ferroelectric orthorhombic HfO₂, W_Hf, charge -2, spin 1, about C1 symmetry, nucleus: W with 6 O at 2.09 to 2.32 Å and 1 Hf at 2.88 Å, part of the defect and with the most spin by DD-PBE0 on HSE06 geometries (remark: transition-metal guests' couplings missed their lab check; this charge is never the stable one; the electron may be partly the host's own; the orbital term is left out, and may be large; the isotropic part lacks core polarization) -> anisotropic ¹⁸³W hyperfine coupling constant b (A∥ = a + 2b) 7.32 MHz
InGaZnO4 [P2/m], W on In's site next to a vacancy of In, Ga and Zn ordered in rows, charge -1, spin 1/2, on the In site with 6 O at a mean 2.19 Å and the In site with 6 O at a mean 2.19 Å, about C1 symmetry, nucleus: W with 6 O at 1.81 to 2.16 Å, part of the defect and with the most spin by hybrid DFT (HSE06) (remark: transition-metal guests' couplings missed their lab check; sensitive to the k-mesh; the orbital term is left out, and may be large; the isotropic part lacks core polarization; in a test radical the isotropic part was over 25% off the all-electron value) -> anisotropic ¹⁸³W hyperfine coupling constant b (A∥ = a + 2b) -34.7 MHz
ordered Hf₀.₅Zr₀.₅O₂ [No. 7], W_Hf–N_O, polar orthorhombic phase, Hf and Zr in alternate (001) planes, charge -1, spin 1, on the O site with 2 Hf and 2 Zr at a mean 2.19 Å, about C1 symmetry, nucleus: W with 1 N at 2.05 Å and 6 O at 2.06 to 2.30 Å, part of the defect and with the most spin by hybrid DFT (HSE06) (remark: transition-metal guests' couplings missed their lab check; the orbital term is left out, and may be large; the isotropic part lacks core polarization; in a test radical the isotropic part was over 25% off the all-electron value) -> anisotropic ¹⁸³W hyperfine coupling constant b (A∥ = a + 2b) 8.73 MHz